First-principles data

- α-quartz silicon(IV) oxide, silicon vacancy complexed with the hydrogen interstitial, total magnetic moment 1 μB for q = 0 and 0 μB for q = -1, metastable configuration at q = -1: HISS (remark: such values missed their lab check) relaxation energy (charge 0, from the geometry of charge -1) 2.32 eV, relaxation energy (charge -1, from the geometry of charge 0) 2.36 eV
- alpha-germanium, substitutional nitrogen dopant complexed with a substitutional tin dopant, spin-polarized, total moment 1 μB at charge state 0 and 0 μB at charge state -1: DD-r²SCAN (remark: from an extrapolated curve; such values missed their lab check) relaxation energy (charge 0, from the geometry of charge -1) 0.50 eV
- B4 zinc monoxide, arsenic substitutional on zinc, spin-polarized, total moment 0 μB at charge state +3 and 1 μB at charge state +2: DD-r²SCAN (remark: one charge is never the lowest (negative U); from an extrapolated curve; such values missed their lab check) relaxation energy (charge +2, from the geometry of charge +3) 1.33 eV, Huang Rhys factor (charge +2, from the geometry of charge +3) 36
- beta-Si3N4 in P63/m, Ge on Si's site next to interstitial H, net spin 0 μB at charge +1 and 1 μB at charge 0: HISS (remark: it has rearranged away from the named sites; one charge is never the lowest (negative U); such values missed their lab check) relaxation energy (charge +1, from the geometry of charge 0) 3.44 eV
- polar orthorhombic hafnium(IV) oxide in Pca21, strontium substitutional on hafnium, spin-polarized, total moment 1 μB at charge state +1 and 0 μB at charge state 0: HISS (remark: the same atoms are lower as another defect; such values missed their lab check) relaxation energy (charge +1, from the geometry of charge 0) 1.38 eV, Huang Rhys factor (charge +1, from the geometry of charge 0) 41, effective phonon energy (charge +1, along the +1/0 configuration coordinate) 29 meV, relaxation energy (charge 0, from the geometry of charge +1) 1.51 eV, Huang Rhys factor (charge 0, from the geometry of charge +1) 44, effective phonon energy (charge 0, along the +1/0 configuration coordinate) 30 meV
- rutile titanium(IV) oxide, rhodium substitutional on titanium, spin-polarized, total moment 1 μB at charge state 0 and 0 μB at charge state -1: DD-r²SCAN (remark: depends on the cell's size; such values missed their lab check) relaxation energy (charge 0, from the geometry of charge -1) 0.66 eV, Huang Rhys factor (charge 0, from the geometry of charge -1) 14, effective phonon energy (charge 0, along the 0/-1 configuration coordinate) 37 meV, relaxation energy (charge -1, from the geometry of charge 0) 0.67 eV, Huang Rhys factor (charge -1, from the geometry of charge 0) 14, effective phonon energy (charge -1, along the 0/-1 configuration coordinate) 37 meV
- monoclinic ZrO2 in P21/c, Y on Zr's site, net spin 2 μB at charge +1 and 1 μB at charge 0, in a metastable form at charge 0: HSE06 (remark: the same atoms are lower as another defect; from an extrapolated curve; such values missed their lab check) relaxation energy (charge +1, from the geometry of charge 0) 1.09 eV, Huang Rhys factor (charge +1, from the geometry of charge 0) 30
- diamond cubic elemental silicon in Fd-3m, substitutional boron dopant complexed with a substitutional platinum dopant, spin-polarized, total moment 1 μB at charge state 0 and 0 μB at charge state -1: r2SCAN (remark: such values missed their lab check) relaxation energy (charge 0, from the geometry of charge -1) 0.08 eV, Huang Rhys factor (charge 0, from the geometry of charge -1) 3.5, effective phonon energy (charge 0, along the 0/-1 configuration coordinate) 22 meV, relaxation energy (charge -1, from the geometry of charge 0) 0.08 eV, Huang Rhys factor (charge -1, from the geometry of charge 0) 3.6, effective phonon energy (charge -1, along the 0/-1 configuration coordinate) 22 meV